DFT results

[r²SCAN ΔSCF on r²SCAN+rVV10 geometries] dehydrated amorphous SiO2 with strained, exposed Si sites and 1.4 free OH/nm², C atom (bonded to 3 H and Si; C-Si 1.85 Å) of intact adsorbed SiMe3(NHSiMe3), at a coverage of 0.69/nm² (remark: not checked against measurements; one small patch, and a learned potential made the glass; the surface is metastable, as it has a lower form): core-level C 1s binding-energy shift (relative to C bonded to 3 H and Si in gaseous SiMe3(NHSiMe3)) = 0.28 eV
[RPBE ΔSCF on r²SCAN+rVV10 geometries] bare Mo(110), C atom (bonded to H and 2 C, and to Mo of the surface; one of 2 alike) of intact adsorbed Pt(MeCp)Me3, coverage 0.89 per nm² (remark: not checked against measurements; partly dissociated, with a bond stretched by over 18%): core-level C 1s binding-energy shift (relative to C bonded to H, 2 C and Pt in gaseous Pt(MeCp)Me3, C-C 1.43 Å, C-Pt 2.33 Å, after adding the adsorbate-free surface's work function) = -1.57 eV
[PBEsol ΔSCF on r²SCAN+rVV10 geometries] β-Si3N4(0001) surface with 6.0 OH and 6.0 NH groups per nm², C atom (in C12H33N4Zr; bonded to 3 H and N; C-N 1.45 Å) of reacted Zr(NEtMe)4 (turned into C12H33N4Zr (with H from the slab, on O)), at a coverage of 0.67/nm² (remark: not checked against measurements; the surface is metastable, as it has a lower form; other products may be lower): core-level C 1s binding-energy shift (relative to C bonded to 3 H and N in gaseous Zr(NEtMe)4, a mean over 4 such atoms) = -0.24 eV
[PBEsol ΔSCF on HSE06 geometries] nitrided SiO2 on the polar faces of 4H-SiC, C atom (bonded to 1 H at 1.09 Å and 3 Si at 1.84 to 1.95 Å; bonded to the added H; 0.8 Å into the 4H-SiC from the interface at the C face (000-1) of 4H-SiC) at interstitial H (charge -1; 0.2 Å into the amorphous SiO2 from the interface at the C face (000-1) of 4H-SiC) in a stack (remark: atoms' shifts narrowly missed their lab check; one small model of the interface; atoms move off their sites): core-level C 1s binding-energy shift (relative to the mean line inside the 4H-SiC without the defect) = -0.18 eV, initial-state part of the C 1s shift (relative to the mean line inside the 4H-SiC without the defect) = -0.56 eV, final-state (screening) part of the C 1s shift (relative to the mean line inside the 4H-SiC without the defect) = 0.38 eV